Simulation summary

BaZnO2 (barium zinc oxide) (P3121, #152), uniaxial strain ε = -3% along [1-100] by HSE06 => lowest zone-centre optic mode frequency (negative when imaginary) 69.76 cm⁻¹
NaCuS (sodium copper sulfide) (P-6m2, #187) by PET-OMat-S (machine-learned potential) => lowest zone-centre optic mode frequency (negative when imaginary) 136.8 cm⁻¹
HfV3P2 (hafnium vanadium phosphide) (I4mm, #107), (110) plane strained biaxially by +0.75% by r2SCAN => lowest zone-centre optic mode frequency (negative when imaginary) 116.2 cm⁻¹
1T-PdSe2 by vdW-DF-C09 => lowest zone-centre optic mode frequency (negative when imaginary) 123.1 cm⁻¹